DFT results

mBEEF run on aluminum chloride, Pb_Al in a sheet, substituted fraction x = 1/8 (remark: doubtful: it includes the strain energy of another functional's geometry) finished: substitution energy E_sub = 3.84 eV
WC run on Y3Rh2AuZn3 in P31m, neutral v_Rh, cell size N_atoms = 27 finished: electronic density of states near the Fermi level (within about 0.4 eV) = 0.633 states/eV per atom
MACE-MPA-0 (machine-learned potential) run on ordered Rb2KAs0.5P0.5 in C2/m finished: GH = 7.61 GPa, aggregate Young's modulus Y (VRH) = 19.43 GPa, largest normal-mode wavenumber at the simulation cell's Brillouin-zone center = 163.5 cm^-1, ΔE_mix vs. P63/mmc Rb2KAs and P63/mmc Rb2KP = 0.392 meV/atom, Poisson's ratio (Hill) = 0.277, vL (polycrystal) = 3.018 km s⁻¹
DFT-PBEsol run on (110)-oriented tin monosulfide surface in P4/nmm, slab thickness = 8.8 Å finished: average distance from each atom to its closest neighbor = 2.662 Å, vertical distance between the film's topmost and bottommost nuclei = 5.561 Å, shortest nearest-neighbor distance = 2.608 Å
BLYP run on (110)-oriented Sc3Au2Cu surface in P4/mmm, slab thickness = 7.0 Å finished: vacuum work function = 2.70 eV
mBEEF run on (10-10)-oriented TaCrAlC surface in P63mc, slab thickness = 12.9 Å finished: vacuum work function = 4.31 eV
PET-OMat-S (machine-learned potential) run on BaInAs in Pnma finished: formation energy from the elements = -0.80 eV atom⁻¹
vdW-DF-cx run on ordered In0.5Ga0.5Sb in C222, Si_In, substituted fraction x = 1/8 (remark: doubtful: it includes the strain energy of another functional's geometry) finished: substitution energy E_sub = 0.88 eV
HSE12s run on antiperovskite Ni3ZnC finished: electronic density of states near the Fermi level (within about 0.4 eV) = 0.509 states/eV per atom
DFT-PBEsol run on Mn2FeGe, (110) film, about 8 Å thick (remark: doubtful) finished: magnetic moment per atom = 0.82 μ_B/atom
DFT (LDA) run on YI3, neutral I vacancy (2-fold site) in a sheet, 32-atom cell finished: E_vac − E_VBM = 4.25 eV
DFT-PBEsol run on Ag3Cu7 in Pmmm finished: minimum optical phonon frequency ω_min at the Γ point (imaginary modes negative) = 58.12 cm^-1
DFT-r2SCAN run on Ba3Ti2O6 in I4/mmm finished: a = 3.988 Å, unit-cell parameter c = 21.73 Å
DFT-r2SCAN run on ordered Mg0.5Cd0.5S0.5Se0.5 in Cm finished: electron effective mass = 0.20 mₑ
BEEF-vdW run on Y2ZnSn in P-1 finished: electronic density of states near the Fermi level (within about 0.4 eV) = 0.950 states/eV per atom
DFT-r2SCAN run on In4Ga2B2As7N in Cm, intermediate pair configuration (remark: doubtful: the reference from which the result counts may be unsound) finished: pairwise interaction energy ΔE_int (positive = repulsive) = -1.407 eV
DFT (LDA) run on Ge2Si9C in Cm, neutral v_Si (site 5 of 5), 36-atom cell, μi = μi(pure element) (remark: doubtful: it includes the strain energy of another functional's geometry) finished: ΔEf = 2.39 eV
DFT-HSE06 run on (11-20)-oriented Sr2AgO2Br surface in R-3m, slab thickness = 8.0 Å finished: E_vac − E_VBM = 4.85 eV
DFT-r2SCAN run on MgTi2Mo in P4/mmm finished: formation energy from the elements = -0.03 eV atom⁻¹
DFT-r2SCAN run on (100)-oriented AgIn2AsSe2 surface in I-4m2, slab thickness = 10.7 Å finished: vacuum work function = 4.69 eV
DFT-HSE06 run on (001)-oriented NbRhPt3 surface in Cmcm, slab thickness = 5.8 Å finished: vacuum work function = 4.87 eV
TASK run on GaSiGe2C3N in Pm finished: electron effective mass = 0.34 mₑ
DFT-r2SCAN run on La2CoZnBi in P4/mmm finished: electronic density of states near the Fermi level (within about 0.4 eV) = 0.382 states/eV per atom
DFT (LDA) run on BaAu3Ge in C2/m finished: electronic density of states near the Fermi level (within about 0.4 eV) = 0.381 states/eV per atom